GeSi7C7Sn (P3m1, no. 156), +1% uniaxial strain along [0001] by GFN1-xTB (tight binding) => DOS within ~0.4 eV of E_F 0.061 states/eV per atom, E_strain 1.270 meV atom⁻¹, uniaxial tensile stress (negative in compression) 3.178 GPa
MgHgTe2 (P3m1) by MACE-MPA-0 (machine-learned potential) => lowest q = 0 optical phonon frequency ν_opt (minus sign if imaginary) 33.53 cm-1